Calculated properties

CsLa₃SbTe [#139]
functional: GGA-PBE
crystallographic density Dx: 4.99 g/cc
energy above the lowest-energy combination of other phases: 48 meV/atom
cohesive energy (E_coh): 4.02 eV/atom
density of states at the Fermi energy: 0.88 per eV per atom

LuSF [#164]
functional: r²SCAN
heat of formation: -3.23 eV/atom

TlAl₂AsS₂ [#115]
functional: HSE06
computed Eg (direct): 1.90 eV

Si: the Si(001) surface with 1 N and 1 H added, and 3 Si removed, structure a32205
functional: PBEsol
total energy change from the initial state: -0.42 eV